Computed values

At the PBEsol on HSE06 geometries level, the complex formed by Cl incorporated on the O sublattice and Y incorporated on the Zr sublattice in monoclinic zirconia (charge -1, spin 1/2, on the O site with 3 Zr at a mean 2.09 Å, about C1 symmetry, nucleus: Zr with 7 O at 2.06 to 2.29 Å, 5.56 Å from the atom with the most spin) (remark: not checked against measurements) shows a ⁹¹Zr quadrupole coupling constant CQ of -25.2 MHz.